{"compound": "AgB₂PO₆", "space_group": "C2/c", "method": "r2SCAN+rVV10", "nearest neighbours (B–O) [Å]": 1.37, "nearest neighbours (P–O) [Å]": 1.50, "nearest neighbours (Ag–O) [Å]": 2.25}
{"compound": "K₃NaMg₂F₉", "space_group": "P3̄m1", "method": "r2SCAN", "nearest neighbours (Mg–F) [Å]": 1.96, "nearest neighbours (Na–F) [Å]": 2.19, "nearest neighbours (K–F) [Å]": 2.87}
{"compound": "CaHfAu₄", "space_group": "P4/mmm", "method": "r2SCAN", "nearest neighbours (Au–Au) [Å]": 2.82, "nearest neighbours (Hf–Au) [Å]": 2.89, "nearest neighbours (Ca–Au) [Å]": 3.01}
{"compound": "WCo3Al2", "space_group": "P4/mmm", "method": "r2SCAN", "nearest neighbours (Co–Al) [Å]": 2.44, "nearest neighbours (W–Co) [Å]": 2.61}
{"compound": "MnFe₃Cr₂(PO₄)₆", "space_group": "P1", "method": "r2SCAN+U", "nearest neighbours (P–O) [Å]": 1.49, "nearest neighbours (Mn–O) [Å]": 1.88, "nearest neighbours (Fe–O) [Å]": 1.89, "nearest neighbours (Cr–O) [Å]": 1.99}
{"compound": "Ba2CoZn4", "space_group": "I4/mmm", "method": "r2SCAN", "nearest neighbours (Co–Zn) [Å]": 2.26, "nearest neighbours (Ba–Zn) [Å]": 3.37}
{"compound": "Rh₂IrPt", "space_group": "Pmmm", "method": "r2SCAN", "nearest neighbours (Rh–Rh) [Å]": 2.64, "nearest neighbours (Rh–Ir) [Å]": 2.70, "nearest neighbours (Pt–Pt) [Å]": 2.72}
{"compound": "Li₃Ba₂US₆", "space_group": "C2/m", "method": "r2SCAN+rVV10", "nearest neighbours (Li–S) [Å]": 2.45, "nearest neighbours (U–S) [Å]": 2.62, "nearest neighbours (Ba–S) [Å]": 3.10}
{"compound": "Hf2Zn3Al", "space_group": "Fmmm", "method": "r2SCAN", "nearest neighbours (Zn–Zn) [Å]": 2.46, "nearest neighbours (Zn–Al) [Å]": 2.49, "nearest neighbours (Hf–Zn) [Å]": 2.91, "nearest neighbours (Hf–Al) [Å]": 2.94}
{"compound": "Na2AgNpO6", "space_group": "C2/m", "method": "r2SCAN", "remark": "Its Ag is formally divalent, but has no moment here. Opposed spins weren't tried, and may lie lower and have a far wider gap, so this state and its values may be false", "nearest neighbours (Np–O) [Å]": 1.84, "nearest neighbours (Ag–O) [Å]": 1.99, "nearest neighbours (Na–O) [Å]": 2.29}
{"compound": "VF₄ (vanadium(IV) fluoride)", "space_group": "Cmmm", "method": "r2SCAN+U+rVV10", "nearest neighbours (V–F) [Å]": 1.73}
{"compound": "CsGa₂PaBr₈", "space_group": "P1̄", "method": "r2SCAN+rVV10", "nearest neighbours (Ga–Br) [Å]": 2.68, "nearest neighbours (Pa–Br) [Å]": 2.68, "nearest neighbours (Cs–Br) [Å]": 3.68}